- magnesium nickel manganese oxide (Mg3Ni2Mn3O8) (C222, #21): r2SCAN+U (remark: the magnetic order is undecided) largest atomic moment 4.23 μB, magnetisation 0.00 T, lead of parallel spins over the best other order -61 meV per magnetic atom
- Ni3Pd5Ag (I4mm): DFT-r2SCAN largest atomic moment 1.06 μB, magnetisation 0.40 T, size of the spin polarisation at Fermi level 72 %